{"formula": "Sn2SiS4", "sg": "P21/c, No. 14", "case": "(100) face, Sn-terminated, with S beneath", "xc": "r2SCAN+rVV10", "change in distance of the outermost Sn atoms from the slab midplane on relaxation [Å]": -0.15}
{"formula": "NiRe2O8", "sg": "C2/m, No. 12", "case": "(11-1) face, O-terminated, with O and O beneath", "xc": "r2SCAN+U+rVV10", "change in distance of the outermost O atoms from the slab midplane on relaxation [Å]": 0.07}
{"formula": "Ti4N3", "sg": "Cmmm, No. 65", "case": "(110) face, terminated by a half layer of N, with 2 Ti beneath", "xc": "r²SCAN", "work function [eV]": 4.9}
{"formula": "LiTaO3", "sg": "R3c, No. 161", "case": "N(i) migration, rhombohedral, triply positive", "xc": "r²SCAN", "migration energy barrier E_m parallel to the (0 0 1) plane [eV]": 0.84, "upper-bound estimate of the three-dimensional migration energy barrier [eV]": 1.26}
{"formula": "Na2CuH3", "sg": "Cmce, No. 64", "case": "cobalt replacing copper", "xc": "r2SCAN with HSE06 band edges", "zero-phonon line for electron capture in charge state +1 [eV]": 2.31, "Franck-Condon shift d_FC for capture of an electron by a center of charge +1 [eV]": 0.95, "emission maximum assuming radiative electron capture by a center of charge +1 [eV]": 1.36, "300 K emission peak width (FWHM) for capture of a CBM electron by the +1 charge state [eV]": 0.69}
{"formula": "C15H15NO8", "sg": "P-1", "case": "self-trapped electron", "xc": "r2SCAN+rVV10", "energy gain upon self-trapping [eV]": 0.28, "energy level below the conduction band minimum [eV]": 0.62, "strain energy of the distorted lattice [eV]": 0.34}
{"formula": "Ba4Hf3O10", "sg": "I4/mmm, No. 139", "case": "barium interstitial", "xc": "r2SCAN with HSE06 band edges", "number of unpaired electrons (q = +2)": 0.00, "number of unpaired electrons (q = +1)": 1, "number of unpaired electrons (q = 0)": 0.00}
{"formula": "α-quartz SiO2", "case": "arsenic replacing silicon neighboring a hydrogen interstitial defect", "xc": "HSE", "remark": "As_Si–H_i(+2) is lower with its parts further apart", "μ_spin(q = +2) [μ_B]": 0}
{"formula": "K2NaAlP2", "sg": "Ibam, No. 72", "case": "(101) face, P-terminated, with K2NaAl beneath", "xc": "r2SCAN+rVV10", "change in distance of the outermost P atoms from the slab midplane on relaxation [Å]": -0.11}
{"formula": "SrZnO2", "sg": "Pnma, No. 62", "case": "oxygen vacancy, 4c site (0.05, 0.25, 0.74)", "xc": "r2SCAN with HSE06 band edges", "remark": "further charges may be stable", "300 K emission peak width (FWHM) for capture of a VBM hole by the +1 charge state [eV]": 0.62}
{"formula": "ZnIn2Te3Se", "sg": "P1, No. 1", "case": "self-trapped hole (STH)", "xc": "r2SCAN+rVV10", "remark": "no self-trapped carrier was found", "energy gain upon self-trapping [eV]": 0.00}
{"formula": "Ba4CaCu2O6(CO3)", "sg": "Amm2, No. 38", "case": "neutral copper vacancy, Wyck. 2b, frac. coords. 0.5 0 0.27, Cu-rich environment", "xc": "r²SCAN", "remark": "Its Cu is formally divalent, but has no moment here. Opposed spins weren't tried, and may lie lower and have a far wider gap, so this state and its values may be false", "defect formation energy without geometry optimisation [eV]": 2.54}
{"formula": "MgCu2-type LaAl2", "case": "dilute Sb dopant", "xc": "r²SCAN", "remark": "it replaces Al; with a chemical potential of -0.69 eV for the replaced atom", "solution energy relative to the elemental solute [eV]": -0.98}
{"formula": "ZnBe2Se3", "sg": "Cc, No. 9", "case": "zinc on the selenium site, Wyckoff site 4a, x = 0.1, y = 0.42, z = 0.37", "xc": "DD-RSH-CAM", "remark": "further charges may be stable", "double donor level (+2/+1) above E_v [eV]": 1.89, "double donor level (+2/+1) below E_c [eV]": 2.09, "donor level (+1/0) above E_v [eV]": 2.43, "donor level (+1/0) below E_c [eV]": 1.55, "acceptor level (0/-1) above E_v [eV]": 2.90, "acceptor level (0/-1) below E_c [eV]": 1.07}
{"formula": "Ba3Er2Cu2PtO10", "sg": "C2/m, No. 12", "case": "(100) face, ErO2-terminated, with O beneath, from the bulk band edges", "xc": "r²SCAN", "remark": "4f levels left out", "conduction band minimum below the vacuum level [eV]": 2.0}
{"formula": "SrCu2O2", "sg": "I41/amd, No. 141", "case": "copper vacancy, under the most favorable growth conditions for the defect", "xc": "r2SCAN with HSE06 band edges", "remark": "further charges may be stable", "energy of formation for net charge 0 with the electron chemical potential at the VBM [eV]": 1.53, "energy of formation for net charge -1 with the electron chemical potential at the VBM [eV]": 2.01}
{"formula": "Ca2SiSe4", "sg": "Pnma", "case": "Si on Se's site, site 8d at 0.17 0.54 0.26", "xc": "r2SCAN+rVV10 with HSE06 band edges", "remark": "further charges may be stable", "number of unpaired electrons (q = +4)": 0.00, "number of unpaired electrons (q = +2)": 0.00, "number of unpaired electrons (q = +1)": 1, "number of unpaired electrons (q = 0)": 2, "number of unpaired electrons (q = -1)": 1, "number of unpaired electrons (q = -2)": 0.00}
{"formula": "Si", "case": "substitutional indium neighboring a silicon interstitial", "xc": "HSE", "remark": "at or just beyond a band edge in HSE06", "acceptor level (0/-1) above E_v [eV]": 1.20, "acceptor level (0/-1) below E_c [eV]": -0.06}
{"formula": "Zn4SeS3", "sg": "R3m", "case": "interstitial S", "xc": "r2SCAN with HSE06 band edges", "number of unpaired electrons (q = +1)": 1, "number of unpaired electrons (q = 0)": 0.00, "number of unpaired electrons (q = -2)": 0.00}
{"formula": "Rb4CdBr6", "sg": "R-3c", "case": "(10-11) surface, ending in Rb over Br, from the bulk band edges", "xc": "HSE", "conduction band minimum below the vacuum level [eV]": 2.3}
{"formula": "scheelite-type SrZnF4", "case": "strontium vacancy", "xc": "r2SCAN with HSE06 band edges", "300 K emission peak width (FWHM) for capture of a CBM electron by the -1 charge state [eV]": 1.02}
{"formula": "K2FeP2O7", "sg": "P-421m, No. 113", "case": "(001) face, terminated by 2 K, with 2 O beneath, from the bulk band edges", "xc": "r2SCAN+U", "conduction band minimum below the vacuum level [eV]": -0.8}
{"formula": "Sc2S3", "sg": "P-1, No. 2", "case": "lithium interstitial defect", "xc": "HSE", "donor level (+1/0) above E_v [eV]": 2.19, "donor level (+1/0) below E_c [eV]": 0.04}
{"formula": "ordered MgTe0.75S0.25", "sg": "Pmn21, No. 31", "case": "fluorine replacing tellurium, at (0, 0.16, 0.61) on Wyckoff site 2a, growth optimized to form this defect", "xc": "r2SCAN+rVV10 with HSE06 band edges", "formation energy (E_F = E_g/2) [eV]": 1.44}
{"formula": "TiSnO3", "sg": "P21/m, No. 11", "xc": "r2SCAN+rVV10", "exfoliation energy per unit area [meV/Å²]": 40.1, "layer exfoliation energy (ΔE_exf) [meV per atom]": 98, "exfoliation energy without layer relaxation [meV/Å²]": 52.0}
{"formula": "BaAgSeF", "sg": "P4/nmm, No. 129", "xc": "r²SCAN", "formation energy per atom [eV per atom]": -2.3}
{"formula": "ZrGe2", "sg": "Cmcm, No. 63", "case": "dilute boron replacing germanium", "xc": "r²SCAN", "solution energy at the solubility limit [eV]": 1.49, "volume change [Å³ per solute atom]": -11.7}
{"formula": "Na2Te", "sg": "Fm-3m", "case": "(110) surface, ending in Na2Te over Na2Te", "xc": "r2SCAN+rVV10", "specific surface energy [J/m²]": 0.4}
{"formula": "RbTiO(PO4)", "sg": "Pna21, No. 33", "case": "fluorine replacing oxygen, Wyckoff site 4a, x = 0.22, y = 0.55, z = 0.68", "xc": "r2SCAN with HSE06 band edges", "300 K emission peak width (FWHM) for capture of a VBM hole by the 0 charge state [eV]": 0.57}
{"formula": "BaSc2Te4", "sg": "Pnma, No. 62", "case": "fluorine replacing tellurium, growth environment most conducive to this defect, lattice site 4c (0.09, 0.25, 0.57)", "xc": "r2SCAN+rVV10 with HSE06 band edges", "formation energy (E_F = E_g/2) [eV]": 0.96}
{"formula": "V2FeGe", "sg": "Ama2, No. 40", "case": "(100) face, VFeGe-terminated, with V beneath", "xc": "r²SCAN", "work function [eV]": 4.3}
{"formula": "TiN", "case": "dilute oxygen replacing nitrogen", "xc": "r²SCAN", "solution energy at the solubility limit [eV]": 0.03, "volume change [Å³ per solute atom]": 1.0}